Calculated properties

formula & system & functional & remark & ⁶⁷Zn NQCC (C_Q) [MHz] \\
\hline
low-density a-InGaZnO$_{4}$ (ρ = 5.24 g/cm³) & Zn atom (bonded to 4 O at 1.88 to 2.21 Å), defect-free, melt-quenched sample 2 & LAK on r²SCAN geometries & such values missed their lab check; a learned potential made the glass; the sign means little, as η is near 1 & 31.5 \\